{"compound": "YNiB2", "space_group": "Amm2", "method": "CHGNet 0.3.0 (machine-learned potential)", "lowest optical phonon at the zone centre (negative if imaginary) [cm⁻¹]": 101.2}
{"compound": "Ta₂TiC₃", "space_group": "Immm, no. 71", "method": "r2SCAN", "remark": "without LO-TO splitting", "highest zone-center phonon frequency [cm⁻¹]": 676}
{"compound": "Ta2VC2Si", "space_group": "I4mm", "method": "PET-MAD-S 1.6 (machine-learned potential)", "formation energy [eV per atom]": -0.39}
{"compound": "Ga2B4As3Sb3", "space_group": "P3m1", "method": "PBEsol", "elastic Debye temperature [K]": 425.0}